Computed values

Within a fit to the RPA's screening (on r2SCAN's bands), orthorhombic Sc2SO6 in P2_12_12_1, orthorhombic is found to have a range-separation parameter of 1.49 Å⁻¹.
Within a fit to the RPA's screening (on r2SCAN's bands), triclinic CdAl4As4S in P1, triclinic is found to have a range-separation parameter of 1.18 Å⁻¹.
orthorhombic mercury beryllium telluride (Hg2BeTe3) in Cmc2_1, orthorhombic was studied in a fit to the RPA's screening (on r2SCAN's bands), where its range-separation parameter equals 1.15 Å⁻¹.
Within a fit to the RPA's screening (on r2SCAN's bands), raspite-type lead tungsten oxide is found to have a range-separation parameter of 1.32 Å⁻¹.
tetragonal magnesium mercury telluride (MgHgTe2) in I-42d, tetragonal was studied in a fit to the RPA's screening (on r2SCAN's bands), where its range-separation parameter equals 1.10 Å⁻¹.
Within a fit to the RPA's screening (on r2SCAN's bands), monoclinic gallium sesquitelluride in Cc, monoclinic is found to have a range-separation parameter of 1.15 Å⁻¹.
Within a fit to the RPA's screening (on r2SCAN's bands), wurtzite carborundum is found to have a range-separation parameter of 1.43 Å⁻¹.
Within a fit to the RPA's screening (on r2SCAN's bands), triclinic yttrium titanium oxide (Y4Ti3O12) in P1, triclinic is found to have a range-separation parameter of 1.42 Å⁻¹.